Calculated properties

r²SCAN+rVV10 + transition-state theory with a kT/h prefactor gives a threefold-coordinated Ge atom with one dangling bond and three O neighbours, near the interface between GeO$_2$ and Ge(001) (3.7 Å into the amorphous GeO2 from interface 2, total charge 0, reaction: Ge• + H2O → Ge-OH + H) (remark: one path at one site in one model; the released atom ends up bonded, not free; the reactants have a lower arrangement; not checked against measurements) a common logarithm of the forward rate coefficient in s⁻¹, with zero-point correction, at 125 °C of -5.5 and a common logarithm of the forward rate coefficient in s⁻¹, with zero-point correction, at 400 °C of 2.3.